Within PBEsol, Rb2SnMg2Te4 in C2/m is found to have a static permittivity of 22.8. RbCsTe in P4_2/mmc, no. 131 was studied in r2SCAN, where its static permittivity equals 5.9.